Computed values

formula & case & method & remark & result \\
\hline
strained Si(001)-2x1:H (−1.5% in-plane, negative for compression) & reaction SiCl2(g) + H* → SiHCl2* (insertion in a surface bond) at a surface Si atom, 2.29 nm² surface cell & r²SCAN+rVV10 & - & ZPE(TS) − ZPE(adsorbed state) -0.02 eV; zero-point energy correction to the transition-state energy relative to the separated reactants -0.01 eV; ZPE contribution to the adsorption energy of the precursor state before reaction 0.02 eV; change in zero-point energy from the separated reactants to the product 0.07 eV \\
amorphous SiO$_{2}$ with an areal fluorine density of 4.1 atoms/nm² & etch step (*O)2SiF2 + HCl(g) → (*O)SiClF2 + *OH (HCl breaking the Si-O back bond), site: Si, initial bonds: F 1.56 Å, F 1.58 Å, O 1.60 Å, O 1.61 Å, bond broken: 1.61 Å, cell area: 1.45 nm² & r²SCAN+rVV10 & one patch of a glass that a learned potential made; one site of one small amorphous model; the surface is metastable, as it has a lower form & zero-point vibrational energy (ZPVE) correction to the barrier height from the adsorbed state 0.00 eV; ZPE correction to the transition-state energy relative to the separated reactants 0.03 eV; zero-point contribution to the adsorption energy of the reactant 0.03 eV; ΔZPE_rxn (separated reactants → product) 0.11 eV \\